SiH$_2$I$_2$ coadsorbed with a pre-existing acetylacetonate adlayer (2.6 acac per nm²) on a Co/Si-terminated CoSi(100) slab, 1.56 nm² cell, acac: acetylacetonate
functional: RPBE//rev-vdW-DF2
remark: the same calculation in rev-vdW-DF2 missed its lab check on clean surfaces; it may split as it lands; an adsorbate has partly split; an adsorbed state may be short-lived; the clean surface's cell may differ in width
shift in adsorption energy vs. the clean surface (positive if weaker): 1.41 eV

V_Al with 2 added H near the a-Al$_2$O$_3$/a-InGaZnO$_4$ interface, within non-crystalline Al$_2$O$_3$, 1.8 Å from interface no. 1
functional: TASK
remark: one site in one model; shallow levels aren't counted
charge state stable throughout the band gap of amorphous InGaZnO$_4$: -1 e

cubic Sc2O3 (Ia-3), vacancy of O next to interstitial H, charge -1, C1 symmetry, local vibrational mode: the highest of 3
functional: r²SCAN
mode kinetic energy fraction on the defect H: 0.99
angle of the mode eigenvector to a ⟨110⟩ axis at the defect's hydrogen atom: 5 degrees

interstitial H in amorphous In-Ga oxide (In:Ga = 2:1), Fermi level at the conduction band minimum, against ½H2
functional: HSE06 (relaxed in HSE06)
remark: a learned potential made the glass; the activation energy is too high, to judge by measurements
standard deviation over samples of the lowest formation energy plus long-range migration barrier, charge +1: 0.08 eV

gaseous Sn(NH2)2, name: diamidotin
functional: G0W0@ωB97X-D3(BJ)//ωB97X-D3(BJ)
remark: not checked against measurements
binding energy of occupied level 2 counted down from the HOMO, degenerate levels counted once: 9.2 eV
binding energy of occupied level 3 counted down from the HOMO, degenerate levels counted once: 10.0 eV
binding energy of occupied level 4 counted down from the HOMO, degenerate levels counted once: 12.7 eV
binding energy of occupied level 5 counted down from the HOMO, degenerate levels counted once: 15.8 eV
binding energy of occupied level 6 counted down from the HOMO, degenerate levels counted once: 16.0 eV
binding energy of occupied level 7 counted down from the HOMO, degenerate levels counted once: 16.2 eV

CuAu-type As$_2$GaIn, complex of a missing In atom and Sn at the In position, In and Ga in alternate (001) planes (the real alloy is mostly random), charge -2, atom: Sn with 4 As at 2.61 to 2.65 Å, part of the defect
functional: r2SCAN ΔSCF
remark: such values missed their lab check, which had only other elements; one k-point can split like atoms by about 0.3 eV
Sn 3d XPS chemical shift vs. Sn on the In site (q = +1): -0.77 eV
initial-state contribution to the Sn 3d core-level shift relative to substitutional Sn on the In site in charge state +1: -0.76 eV
final-state screening term in ΔE$_B$(Sn 3d) relative to Sn_In(q = +1): -0.01 eV

(001)-oriented SnF$_4$ surface, reaction Sn(dmae)2* + 2 F* → Sn vacancy + SnF2(dmae)2(g) (dmae = 2-dimethylaminoethoxide) at a top Sn atom (originally bonded to 6 F), periodic surface cell, 1.65 nm² in area
functional: r2SCAN+rVV10
remark: not checked against measurements
etch product desorption energy: 4.62 eV

otherwise bare β2(2×4)-reconstructed GaAs(001) surface, reaction PH2* + H* → PH* + H2(g) (elimination from an adsorbed fragment; the group's H leaves with the other site's H) at a threefold atom at the trench's edge and the dimer atom that it bears (Ga-PH2 and As-H), slab model with a 2.55 nm² lateral cell
functional: RPBE//r2SCAN+rVV10
remark: not checked against measurements
activation energy barrier (E$_a$): 1.98 eV

TiN(001)/m-ZrO$_2$(010)/TiN(001) stack with 5.5 extra O atoms per nm², Ti atom (bonded to 1 O at 1.96 Å, 5 N at 2.02 to 2.35 Å and 1 F at 2.08 Å; bonded to the added F; in the electrode's outer plane) at F on O's site (2.0 Å into the monoclinic ZrO2(010) from the electrode's outer plane) in a stack
functional: PBEsol ΔSCF on r2SCAN geometries
remark: atoms' shifts narrowly missed their lab check; one small model of the interface
Ti 2p chemical shift relative to the same atom in the absence of the defect: -0.17 eV
Ti 2p ΔBE, initial-state part (with defect minus without, same atom): 0.02 eV
final-state component of the Ti 2p CLS vs. the same atom in the defect-free cell: -0.19 eV

4H-SiC (P63mc), Si on C's site next to interstitial O, on the quasi-cubic site of C, net spin 1 μB at charge +1 and 0 μB at charge 0
functional: HSE06 + one-dimensional multiphonon theory
remark: one charge is never the lowest (negative U); from an extrapolated curve; depends on where the coupling is taken; such values missed their lab check badly, and real capture can be far faster
hole capture cross section by direct multiphonon emission at room temperature for the defect in charge state 0: 3.7e-15 cm²
hole capture cross section by direct multiphonon emission at 150 K for the defect in charge state 0: 3.8e-15 cm²
hole capture cross section by direct multiphonon emission at 450 K for the defect in charge state 0: 4.4e-15 cm²
hole capture coefficient C$_p$ at room temperature by direct multiphonon capture, initial charge state 0: 3.4e-08 cm³/s
activation energy of the hole capture cross section near 300 K for charge state 0: 0.01 eV

amorphous InGaZnO$_4$ surface carrying 6.9 × 10¹⁴ OH/cm², band of the rock of CH3 bonded to C (the highest in wavenumber of 3 such; one mode per cell) at the reacting site after the step O-AlMe(OiPr)* + H2O → O-Al(OH)(OiPr)* + CH4 (earlier: AlMe2(OiPr) monomer binds at O-H and loses Me as CH4), computational cell 1.2 nm² in area
functional: GGA-PBEsol
remark: such values missed their lab check in r2SCAN+rVV10; one small patch, and a learned potential made the glass; the product may have lower forms
harmonic wavenumber: 1155 cm-1

hexagonal gallium nitride, complex of P at the N position and F at the N position, Cs geometry, charge q = +2
functional: r²SCAN
average distance between the defect P and its 4 neighbouring Ga atoms in a supercell of 72 lattice sites sampled at a single k-point: 2.202 angstrom
average distance between the defect F and its 4 neighbouring Ga atoms in a supercell of 72 lattice sites sampled at a single k-point: 2.194 angstrom
net μ$_{spin}$: 0 μ_B

HfO2 (Pca21), N on O's site next to Sr on Hf's site, charge +1, at a 3-fold site of O, C1 symmetry, atom: the defect's N, with 2 O, 2 Hf and 1 Sr as neighbours
functional: r²SCAN
remark: the structure may be metastable in r2SCAN
on-site force constant along the stiffest axis (all other atoms fixed): 33.8 eV/Å²
middle eigenvalue of the on-site force-constant matrix with all other atoms held fixed: 17.3 eV/Å²
smallest eigenvalue of the on-site force-constant matrix with all other atoms held fixed: 15.1 eV/Å²

β-Si$_3$N$_4$(10-10) with surface densities of 4.5 nm⁻² for NH$_2$ and 4.5 nm⁻² for NH, band of the symmetric N-H stretch of weakly hydrogen-bonded NH2 bonded to Si (one mode per cell) at the reacting site after the step N-H* + Hf(NMe2)4 → N-Hf(NMe2)3* + HNMe2, computational cell 1.3 nm² in area
functional: r2SCAN+rVV10
remark: not checked against measurements; the product may have lower forms
infrared intensity per cell for polarization perpendicular to the surface: 3.0 km/mol

amorphous ternary oxide containing indium and gallium in a mole ratio of 1 to 5, In atom (with a share of the trapped electrons; neighbours O at 2.14, 2.31, 2.38, 2.38 and 2.39 Å; nearest metal Ga at 2.66 Å; 1.99 Å from the defect) at an O vacancy (charge 0; the missing O was bonded to 1 In and 2 Ga; nearest metals Ga at 1.4 Å, In at 2.0 Å, Ga at 2.7 Å, Ga at 2.9 Å and Ga at 3.3 Å)
functional: HSE06 ΔSCF on r2SCAN geometries
remark: not checked against measurements; a learned potential made the glass
ΔE$_B$(In 3d) with respect to the pristine-film In average: -0.39 eV

Si:Zn (Fd-3m, 3.12 at.% substitutional, N_Zn = 1.5×10²¹ cm⁻³), periodic dopants in the neutral charge state, lattice vectors of the r2SCAN-relaxed undoped host, spin-orbit effects omitted
functional: LAK on r2SCAN geometries
remark: not checked against measurements
impurity scattering potential for holes (rms matrix element times cell volume) at q = 0.82 Å⁻¹ and 0.32 eV from the valence band edge: 200 eV Å³

amorphous ternary oxide containing indium and zinc in a mole ratio of 1 to 2, In atom (neighbours O at 2.08, 2.14, 2.15 and 2.18 Å; H at 1.87 Å; nearest metal In at 3.10 Å; 1.87 Å from the defect) at an O vacancy holding two H (charge 0; as two H on metals; the missing O was bonded to 2 In and 2 Zn; nearest metals In at 2.1 Å, Zn at 2.2 Å, Zn at 2.4 Å, In at 2.8 Å and Zn at 3.0 Å)
functional: LAK ΔSCF on r2SCAN geometries
remark: not checked against measurements; a learned potential made the glass; includes a lasting rearrangement of the glass
ΔE$_B$(In 3d) with respect to the pristine-film In average: 0.01 eV

additional nickel atom in the amorphous LaAlO$_3$ matrix, for q = 0, averaged over cells with only the lowest-energy site of each counted
functional: DD-PBE0 on r2SCAN geometries
remark: not checked against measurements; a learned potential made the glass
dissolution energy with respect to a free Ni atom: -1.72 eV

clean wurtzite ZnO(10-10), Cl atom (bonded to Hf, and to Zn of the surface; one of 4 alike) of intact adsorbed HfCl4, surface concentration Γ = 0.75 nm⁻²
functional: PBEsol ΔSCF on r2SCAN+rVV10 geometries
remark: not checked against measurements
ΔBE(Cl 2p3/2) vs. Cl bonded to Hf in HfCl$_4$(g): -1.84 eV

the reaction Al(C2H5)I2* → AlI2* + C2H5* on Al-terminated D023-ZrAl3(110)
functional: optB88-vdW//rev-vdW-DF2
remark: the same calculation in rev-vdW-DF2 missed its lab check; the saddle has no imaginary mode on a rigid slab
transition-state energy relative to the adsorbed reactant: 0.25 eV
E$_a$,app (from the gas-phase reactant): -1.93 eV

Y adatom on Rh(110)
functional: transition-state theory on PBEsol
remark: the same calculation in r2SCAN+rVV10 missed its lab check on barriers
adatom hop rate per path along the easy diffusion direction at 25 °C: 2.4e+10 s⁻¹
adatom hop rate per path along the easy diffusion direction at 100 °C: 5.3e+10 s⁻¹

gaseous SbCl2(OSiMe3), name: dichloro(trimethylsiloxo)antimony
functional: ωB97M-V//ωB97X-D3(BJ)
remark: not checked against measurements
first vertical ionization energy: 10.20 eV
adiabatic IE: 9.20 eV
adiabatic EA: 1.60 eV
negative-ion vertical detachment energy: 3.31 eV

Al$_3$As$_4$In (P-43m), Ba at the In position, ordered alloy
functional: r2SCAN with HSE06 band edges + a polaron self-interaction correction
remark: may be too deep; a charge may not be stable; this method missed its lab check
acceptor level (1-/0) above E$_v$: 0.99 eV
acceptor level (1-/0) below E$_c$: 1.16 eV

the gas-phase ligand exchange Rh(Me-amd)(CO)2 + Si2H6 → RhH(CO)2 + CH3NC(CH3)N(CH3)SiH2SiH3, Me-amd: N,N'-dimethylacetamidinate
functional: ωB97X-D3(BJ)
distance between the Rh and N atoms of the reacting bond in the first reactant: 2.07 angstrom
MBO(Rh–N) for the reacting bond in the first reactant: 0.93
Hirshfeld stockholder charge of the first reactant's rhodium atom: 0.22 e
internuclear distance of the reacting Si–H bond in the second reactant: 1.49 angstrom
Mayer bond index for the Si-H bond that reacts in the second reactant: 0.95
q(Si) (Hirshfeld, reacting atom of reactant 2): 0.2 e